Simulation summary

WPtCu (P4/nmm) | MACE-MPA-0 (machine-learned potential) | VRH shear modulus G 74.63 GPa | aggregate Young's modulus Y (VRH) 198.9 GPa | elastic stiffness c11 369.3 GPa | elastic stiffness c12 151.1 GPa | elastic stiffness c13 142.2 GPa | elastic stiffness c33 228.3 GPa
trigonal ZnCd5S2Te4 (No. 156) | PET-MAD-S 1.6 (machine-learned potential) | VRH shear modulus G 15.96 GPa | aggregate Young's modulus Y (VRH) 42.80 GPa | elastic stiffness c11 66.79 GPa | elastic stiffness c12 33.47 GPa | elastic stiffness c13 30.78 GPa | elastic stiffness c33 79.47 GPa
tetragonal TaIrRhIn (No. 119) | MACE-MPA-0 (machine-learned potential) | VRH shear modulus G 93.90 GPa | aggregate Young's modulus Y (VRH) 249.3 GPa | elastic stiffness c11 329.8 GPa | elastic stiffness c12 183.9 GPa | elastic stiffness c13 194.2 GPa | elastic stiffness c33 370.6 GPa
triclinic Li2CdGeSe2S2 (No. 1) | MACE-MPA-0 (machine-learned potential) | VRH shear modulus G 14.84 GPa | aggregate Young's modulus Y (VRH) 38.47 GPa | Poisson's ratio (Hill) 0.296 | polycrystalline longitudinal elastic wave velocity v_l 3.745 km s⁻¹ | polycrystalline transverse sound velocity 2.017 km s⁻¹ | Θ_D (elastic) 232.6 K
trigonal PdO2 (No. 164) | PET-MAD-S 1.6+D3(BJ) (machine-learned potential) | VRH shear modulus G 46.35 GPa | aggregate Young's modulus Y (VRH) 115.1 GPa | elastic stiffness c11 304.6 GPa | elastic stiffness c12 95.43 GPa | elastic stiffness c13 42.34 GPa | elastic stiffness c33 36.81 GPa
Sc4Te5S (P-1) | PET-OMAD-S (machine-learned potential) | VRH shear modulus G 31.88 GPa | aggregate Young's modulus Y (VRH) 77.28 GPa | highest Γ-point phonon frequency of the simulation cell 269.5 cm-1 | mixing enthalpy with respect to C2/c Sc2S3 and C2/c Sc2Te3 18.7 meV/atom | Poisson's ratio (Hill) 0.212 | polycrystalline longitudinal elastic wave velocity v_l 4.066 km s⁻¹
tetragonal ZrGa2Ge (No. 123) | PET-MAD-S 1.6 (machine-learned potential) (remark: doubtful: it relaxed to a cell whose proportions differ from the given one's by over 8%) | VRH shear modulus G 23.87 GPa | aggregate Young's modulus Y (VRH) 65.77 GPa | elastic stiffness c11 150.4 GPa | elastic stiffness c12 73.36 GPa | elastic stiffness c13 71.63 GPa | elastic stiffness c33 97.01 GPa
Ba2SrZrAl2O9 (P-3m1) | MACE-MPA-0 (machine-learned potential) | VRH shear modulus G 68.41 GPa | aggregate Young's modulus Y (VRH) 176.8 GPa | elastic stiffness c11 238.5 GPa | elastic stiffness c12 96.66 GPa | elastic stiffness c13 94.83 GPa | elastic stiffness c33 230.3 GPa
orthorhombic ordered InP0.75Sb0.25 (No. 25) | LDA | VRH shear modulus G 29.74 GPa | aggregate Young's modulus Y (VRH) 77.07 GPa | Poisson's ratio (Hill) 0.296 | empirically estimated Vickers hardness 4.491 GPa | polycrystalline longitudinal elastic wave velocity v_l 4.425 km s⁻¹ | polycrystalline transverse sound velocity 2.383 km s⁻¹
W3PN2 (R32) | PET-OMAD-S (machine-learned potential) | VRH shear modulus G 71.51 GPa | aggregate Young's modulus Y (VRH) 198.0 GPa | highest Γ-point phonon frequency of the simulation cell 521.8 cm-1 | Poisson's ratio (Hill) 0.385 | polycrystalline longitudinal elastic wave velocity v_l 5.140 km s⁻¹ | polycrystalline transverse sound velocity 2.225 km s⁻¹
CdHgZn2Se4 (Amm2) | PBEsol | VRH shear modulus G 20.41 GPa | aggregate Young's modulus Y (VRH) 54.79 GPa | Poisson's ratio (Hill) 0.342 | polycrystalline longitudinal elastic wave velocity v_l 3.691 km s⁻¹ | polycrystalline transverse sound velocity 1.808 km s⁻¹
Ga2Al5As2Sb5 (R3m) | Hartree-Fock | VRH shear modulus G 45.65 GPa | aggregate Young's modulus Y (VRH) 110.8 GPa | elastic stiffness c11 131.5 GPa | elastic stiffness c12 33.87 GPa | elastic stiffness c13 27.22 GPa
rhombohedral Zr3Mg2 (No. 166) | MACE-MPA-0 (machine-learned potential) | VRH shear modulus G 25.96 GPa | aggregate Young's modulus Y (VRH) 69.45 GPa | elastic stiffness c11 112.4 GPa | elastic stiffness c12 46.67 GPa | elastic stiffness c13 41.92 GPa | elastic stiffness c33 161.5 GPa
hexagonal Sc2AsS (No. 194) | PET-OMat-S (machine-learned potential) | VRH shear modulus G 53.95 GPa | aggregate Young's modulus Y (VRH) 134.9 GPa | elastic stiffness c11 146.5 GPa | elastic stiffness c12 52.80 GPa | elastic stiffness c13 61.68 GPa | elastic stiffness c33 168.8 GPa
tetragonal ordered Rb0.25K0.75AgSe (No. 107) | PET-MAD-S 1.6 (machine-learned potential) | VRH shear modulus G 13.99 GPa | aggregate Young's modulus Y (VRH) 36.10 GPa | highest Γ-point phonon frequency of the simulation cell 142.8 cm-1 | mixing enthalpy with respect to P4/nmm KAgSe and P4/nmm RbAgSe 2.590 meV/atom | Poisson's ratio (Hill) 0.290 | polycrystalline longitudinal elastic wave velocity v_l 3.105 km s⁻¹
trigonal GeGaAsS (No. 156) | PET-OMAD-S+D3(BJ) (machine-learned potential) | VRH shear modulus G 29.06 GPa | aggregate Young's modulus Y (VRH) 70.72 GPa | elastic stiffness c11 119.0 GPa | elastic stiffness c12 26.43 GPa | elastic stiffness c13 19.04 GPa | elastic stiffness c33 46.56 GPa
tetragonal YInGa2N4 (No. 82) | PET-OMat-S (machine-learned potential) | VRH shear modulus G 52.13 GPa | aggregate Young's modulus Y (VRH) 138.4 GPa | elastic stiffness c11 189.4 GPa | elastic stiffness c12 111.0 GPa | elastic stiffness c13 112.6 GPa | elastic stiffness c33 157.2 GPa
tetragonal AgAl3As2Se2 (No. 115) | PET-OMAD-S (machine-learned potential) | VRH shear modulus G 27.06 GPa | aggregate Young's modulus Y (VRH) 71.09 GPa | elastic stiffness c11 108.6 GPa | elastic stiffness c12 30.94 GPa | elastic stiffness c13 51.27 GPa | elastic stiffness c33 88.25 GPa
tetragonal ordered KCaAs0.5P0.5 (No. 115) | PBEsol | VRH shear modulus G 12.89 GPa | aggregate Young's modulus Y (VRH) 33.96 GPa | elastic stiffness c11 47.36 GPa | elastic stiffness c12 29.55 GPa | elastic stiffness c13 16.17 GPa
monoclinic ZrPt2S5Se (No. 8) | rVV10 | VRH shear modulus G 17.21 GPa | aggregate Young's modulus Y (VRH) 44.95 GPa | Poisson's ratio (Hill) 0.306
trigonal Co3NiCu8 (No. 164) | EAM (force field) | VRH shear modulus G 57.97 GPa | aggregate Young's modulus Y (VRH) 151.8 GPa | elastic stiffness c11 237.6 GPa | elastic stiffness c12 95.33 GPa | elastic stiffness c13 71.06 GPa | elastic stiffness c33 247.1 GPa
trigonal TaZrVN3 (No. 143) | PET-OMat-S (machine-learned potential) | VRH shear modulus G 130.6 GPa | aggregate Young's modulus Y (VRH) 332.1 GPa | elastic stiffness c11 404.4 GPa | elastic stiffness c12 188.8 GPa | elastic stiffness c13 119.7 GPa | elastic stiffness c33 522.6 GPa
Ti2HgI4 (C2/m) | PBEsol | VRH shear modulus G 9.45 GPa | aggregate Young's modulus Y (VRH) 23.11 GPa | highest Γ-point phonon frequency of the simulation cell 281.7 cm-1 | Poisson's ratio (Hill) 0.223 | polycrystalline longitudinal elastic wave velocity v_l 2.127 km s⁻¹ | polycrystalline transverse sound velocity 1.270 km s⁻¹
Ca6S5 (C2/m) | MACE-MPA-0+D3(BJ) (machine-learned potential) | VRH shear modulus G 36.04 GPa | aggregate Young's modulus Y (VRH) 87.22 GPa | Poisson's ratio (Hill) 0.210 | polycrystalline longitudinal elastic wave velocity v_l 6.267 km s⁻¹ | polycrystalline transverse sound velocity 3.797 km s⁻¹ | Θ_D (elastic) 431.9 K